{"compound": "wurtzite AlN", "system": "Mg(Al)–C(N) center, charge 0, spin 1, about Cs symmetry, nucleus: N with 4 Al at 1.88 to 1.90 Å, 2.97 Å from the atom with the most spin, mean of 2 alike", "method": "DD-PBE0 on HSE06 geometries", "remark": "the ground state is unsure; the sign means little, as η is near 1", "CQ(¹⁴N) [MHz]": 0.25}
{"compound": "c-BN", "system": "Si(B)–Si(B) center, charge +1, spin 1/2, about C2v symmetry, nucleus: N with 3 B at 1.55 to 1.57 Å and 1 Si at 1.70 Å, 1.7 Å from the atom with the most spin, mean of 4 alike", "method": "r2SCAN on HSE06 geometries", "CQ(¹⁴N) [MHz]": -0.70, "Voronoi spin population of the atom [electrons]": 0.039}
{"compound": "beta-Si₃N₄", "system": "Hf(Si)–B(Si) center, charge 0, spin 1/2, about Cs symmetry, nucleus: N with 1 B at 1.59 Å, 1 Si at 1.76 Å and 1 Hf at 2.04 Å, with the most spin", "method": "r2SCAN on HSE06 geometries", "CQ(¹⁴N) [MHz]": 3.94, "Voronoi spin population of the atom [electrons]": 0.646}
{"compound": "Si₂N₂O", "space_group": "Cmc2₁", "system": "N(O)–Al(Si) center, charge 0, spin 1, about C1 symmetry, nucleus: N with 2 Si at 1.69 Å and 1 Al at 1.79 Å, 2.89 Å from the atom with the most spin, mean of 2 alike", "method": "PBEsol on HSE06 geometries", "remark": "the sign means little, as η is near 1", "CQ(¹⁴N) [MHz]": -1.04}